| Crystal | Space group | Theory | Energy of mixing from AlSiP and GaSiP in the R3m structure [meV/atom] |
|---|---|---|---|
| Al5GaSi6P6 | Cm | HSE06 | -2.537 |